| compound | symmetry | theory | volume [Å³/atom] |
|---|---|---|---|
| zirconium cobalt germanide (ZrCoGe) | P4/nmm, no. 129 | DFT (PBEsol) | 15.3 |
| Ta-Ag compound TaAg | Pm-3m, no. 221 | SCAN | 17.2 |
| Y-Pd-In compound Y2Pd6In | P-3m1, no. 164 | HSE06 hybrid DFT | 18.9 |
| NbSeSI2 | P-1, no. 2 | HSE06+D3 | 29.9 |